First-principles data

## bond scission of adsorbed N2O that gives N2* and O* on copper (111)
rev-vdW-DF2 results
remark: the saddle is mainly another motion than the bond's breaking
breaking N-O bond distance at the TS: 1.31 Å
magnitude of the imaginary vibrational wavenumber at the saddle point, slab kept rigid: 86 cm^-1
net Bader charge of the adsorbate at the transition state: -0.67 e
ΔE_ZPE‡ for the forward reaction: -0.05 eV

## NO* + * → N* + O* on Al/Co-terminated CoAl(110), with * a surface site
rev-vdW-DF2 results
breaking N-O bond distance at the TS: 1.68 Å
magnitude of the imaginary vibrational wavenumber at the saddle point, slab kept rigid: 397 cm^-1
net Bader charge of the adsorbate at the transition state: -1.82 e
ΔE_ZPE‡ for the forward reaction: -0.05 eV

## decomposition NO* → N* + O* on the Si-terminated RhSi(011) slab (MnP prototype, axes b < a < c)
rev-vdW-DF2 results
breaking N-O bond distance at the TS: 1.88 Å
magnitude of the imaginary vibrational wavenumber at the saddle point, slab kept rigid: 349 cm^-1
net Bader charge of the adsorbate at the transition state: -1.97 e
ΔE_ZPE‡ for the forward reaction: -0.04 eV

## NO* + * → N* + O* on Al-terminated RuAl(100), with * a surface site
rev-vdW-DF2 results
breaking N-O bond distance at the TS: 1.72 Å
magnitude of the imaginary vibrational wavenumber at the saddle point, slab kept rigid: 264 cm^-1
net Bader charge of the adsorbate at the transition state: -2.53 e
ΔE_ZPE‡ for the forward reaction: -0.03 eV

## the reaction NO* → N* + O* on Al-terminated Al3Ta(110)
rev-vdW-DF2 results
breaking N-O bond distance at the TS: 1.56 Å
magnitude of the imaginary vibrational wavenumber at the saddle point, slab kept rigid: 354 cm^-1
net Bader charge of the adsorbate at the transition state: -2.29 e
ΔE_ZPE‡ for the forward reaction: -0.04 eV